| compound | symmetry | case | functional | remark | result |
|---|---|---|---|---|---|
| m-HfO₂ | - | Y–S defect pair (YHf–SO), charge 0, spin 1/2, on the O site with 3 Hf at a mean 2.08 Å, about C1 symmetry, nucleus: Hf with 7 O at 2.06 to 2.27 Å and 1 S at 2.76 Å, 2.76 Å from the atom with the most spin | DD-PBE0 on HSE06 geometries | this charge is never the stable one; the isotropic part lacks core polarization | A_iso(¹⁷⁷Hf) -10.3 MHz; ¹⁷⁷Hf anisotropic hyperfine parameter b (A∥ = a + 2b) 0.30 MHz |
| Cu₂O | No. 224 | H–Cl defect pair (Hᵢ–Cl_O), net charge 0 e | r2SCAN | such values missed their lab check, which had only other elements | initial-state Cu 2p BE shift vs. pristine bulk (one atom at 3.5 Å from the defect center, lower-valued of 2 distinct environments there) -0.51 eV; initial-state Cu 2p core-level binding energy shift relative to the pristine crystal for an atom 3.5 Å from the defect center (higher value of 2 inequivalent site types at that distance) -0.44 eV; Cu 2p EB(defective) − EB(pristine) in the initial-state picture for an atom 4.1 Å from the defect centre 0.14 eV; initial-state Cu 2p BE shift vs. pristine bulk (one atom at 4.3 Å from the defect center, lower-valued of 2 distinct environments there) 0.00 eV; initial-state Cu 2p core-level binding energy shift relative to the pristine crystal for an atom 4.3 Å from the defect center (higher value of 2 inequivalent site types at that distance) 0.18 eV; Cu 2p ΔBE (initial state, defective minus perfect crystal, 2-atom average at 4.4 Å from the defect center) -0.02 eV |
| amorphous ternary oxide containing gallium and zinc in a mole ratio of 1 to 2 | - | O atom (bonded to 1 Ga and 3 Zn at 1.87 to 2.11 Å), quenched, defect-free, sample ID 6 | r2SCAN with semicore states | such values missed their lab check; a learned potential made the glass | C_Q (e²qQ/h) of ¹⁷O 2.82 MHz |
| nitrogen-containing SiO₂ on the ±(0001) surfaces of 4H-SiC | - | interstitial H (charge -1; 0.5 Å into the amorphous SiO2 from the interface at the C face (000-1) of 4H-SiC; nearest its centre are H at 0.0 Å, O at 1.0 Å and C at 1.6 Å) in a stack | PBEsol on HSE06 geometries | atoms' shifts narrowly missed their lab check; one small model of the interface; its carriers may lie in a trap of the stack's own; the H stays a proton, with its electrons on the stack's own atoms | initial-state O 1s binding energy shift due to the defect, for a single atom 1.0 Å from the defect centre -2.32 eV; initial-state C 1s binding energy shift due to the defect, for a single atom 1.6 Å from the defect centre -3.36 eV; initial-state Si 2p binding energy shift due to the defect, for a single atom 2.1 Å from the defect centre -1.00 eV; initial-state Si 2p binding energy shift due to the defect, for a single atom 2.4 Å from the defect centre -0.61 eV; initial-state Si 2p binding energy shift due to the defect, for a single atom 2.6 Å from the defect centre -0.73 eV; initial-state O 1s binding energy shift due to the defect, for a single atom 2.8 Å from the defect centre -0.59 eV |
| the gas-phase reaction [MgMe2]2 → 2 MgMe2 | - | - | ωB97M-V//PBE0-D3(BJ) | not checked against measurements | G(products) − G(reactants) at 500 K and 1 bar 30 kJ/mol; G(products) − G(reactants) at 700 K and 1 bar 2 kJ/mol |
| beta-Ga₂O₃ | - | vacancy–C defect pair (VO–CO), first O site 3-coordinate by Ga, mean 1.91 Å, second O site 4-coordinate by Ga, mean 2.01 Å, spin-only moments 1 μB (charge +1) and 0 μB (charge 0), charge 0 in a higher-lying local minimum | HSE06 | one charge is never the lowest (negative U); the host also self-traps holes; such energies were too low in their lab check | vertical PL energy, valence band hole captured by the defect at q = 0 2.22 eV |
| clean m-ZrO₂(-111) | - | surface Zr atom (bonded to 5 O, and to O of the adsorbate; 1.1 Å below the adsorbate-free surface's top heavy atom) beside intact adsorbed CF3COOH, adsorbed at an areal density of 0.75/nm² | HSE06 ΔSCF on r2SCAN+rVV10 geometries | its lab check passed, but had no case like this; its calibration, in a metal, may not carry over; at best metastable, as a reacted form is lower; a bond of the surface opens; less sure for a transition metal in a compound | binding energy Eb of the zirconium 3d5/2 level with respect to the vacuum level of the surface without adsorbates (calibrated to one measured line) 186.71 eV |
| RuSi | No. 221 | Al diffusion by exchange with a vacancy, substitutional on the Si site, paired with V_Si | PBEsol on r2SCAN geometries | not checked against measurements; activation energies built on it missed their lab check | migration energy for three-dimensional diffusion 2.54 eV; energy of the highest solute–vacancy exchange transition state above the lowest-energy solute–vacancy pair 2.54 eV |
| amorphous ternary oxide containing gallium and zinc in a mole ratio of 2 to 1 | - | Ga atom (bonded to 4 O at 1.82 to 1.91 Å) (the lower in coupling of 2 such), quenched, defect-free, sample ID 8 | LAK on r2SCAN geometries | such values missed their lab check; a learned potential made the glass | nuclear quadrupole coupling constant C_Q of ⁷¹Ga 15.3 MHz |
| P42/nmc HfO₂ with S replacing 1.56% of the anions | - | Hf₃₂O₆₃S cell at its equilibrium lattice parameters | r2SCAN+rVV10 | the tetragonal cell is distorted, and is tetragonal only on average | average Bader charge per Hf atom 2.72 e; average Bader charge per O atom -1.36 e; average Bader charge per S atom -1.19 e |
| ZrN | Fm-3m | free-standing 2.98 nm thick (100) film, 13 atomic layers, 300 K, current along [001] | PBEsol + non-self-consistent spin-orbit coupling on rescaled r2SCAN geometries | not checked against measurements | ballistic conductance per unit width 36.9 G₀/nm; area-specific ballistic conductance G_bal/A 0.967 ×10¹⁵ S/m²; (G_bal/A)/(G_bal/A)_bulk 0.919; σ/σ_bulk in the constant relaxation time approximation with τ = τ_bulk 0.841 |
| polar orthorhombic (Pca21) ZrO2 with La on 6.25% of the cation sites, Sc on 6.25% of the cation sites and compensating vacancies on 3.12% of the O sites | - | stress-free, one quasi-random Zr28La2Sc2O62 cell, uniform polarization reversal with the polar and spacer layers swapping roles | r2SCAN+rVV10 | not checked against measurements; a more distorted form of the stress-free polar phase is lower; includes an atom's hop to another site | ferroelectric switching barrier 21.7 meV per formula unit; energy of the switched state relative to the initial state, with the dopant sites unchanged -2.5 meV per formula unit; spontaneous polarization Ps (half the switched charge along c) 43.1 μC cm⁻² |
| (V_N + 2H) defect near the interface of Al₂O₃ with the GaN(0001) substrate | - | Al₂O₃/GaN interface 2, nitrogen-polar (000-1) orientation of the GaN, 6.2 Å into the GaN | r2SCAN | one site in one model; not checked against measurements | total binding energy with respect to 2 isolated H atoms (positive = stable), with the charge state held at +2 4.02 eV; total binding energy with respect to 2 isolated H atoms (positive = stable), with the charge state held at +1 4.43 eV; total binding energy with respect to 2 isolated H atoms (positive = stable), with the charge state held at 0 4.06 eV; total binding energy with respect to 2 isolated H atoms (positive = stable), with the charge state held at -1 4.12 eV; binding energy relative to 2 free H atoms (positive if bound), Fermi level at mid-gap of GaN 4.43 eV; E_bind (positive = bound) referenced to 2 H atoms in vacuum, EF = EC of GaN 4.41 eV |
| cubic BAs | - | Mo dopant on a B site (MoB), neutral charge state with 1 unpaired electron | r2SCAN + T-matrix and Boltzmann transport | this method missed its lab check; leaves out scattering by the defect's spin or reorientation; rough, as its electronic state depends on the k-points | kL (300 K, defect conc. 1e17 cm⁻³) 1410 W/(m·K); kL (300 K, defect conc. 1e18 cm⁻³) 1150 W/(m·K); lattice thermal conductivity (LTC) with 1 × 10^19 defects/cm^3 at T = 300 K 479 W/(m·K); lattice thermal conductivity at 300 K for a defect concentration of 1 × 10²⁰ cm⁻³ 122 W/(m·K); phononic thermal conductivity at 300 K with 1 × 10²¹ defects per cubic centimetre 37.8 W/(m·K) |
| SiN(C(CH3)(NCH(CH3)2))(CH(CH3)2) adsorbed on Ni/Si-terminated NiSi(010) (axes b < a < c) | - | - | rev-vdW-DF2 | this method missed its lab check; the surface itself rearranges | formation energy w.r.t. CH₄(g) + NH₃(g) + SiH₄(g) + H₂(g) 4.19 eV |
| single H trapped at an O vacancy in amorphous Sn–Zn–O with an Sn:Zn cation ratio of 1:2 | - | mean of the values at the individual sites | HISS | a learned potential made the glass; not checked against measurements; some of its traps are shallow in r2SCAN, and may ionise in a larger cell | transition level ε(+/−) measured down from the CBM -0.21 eV; (+1/-1) charge transition level below the conduction band minimum, after any downhill hop in each charge state -0.29 eV |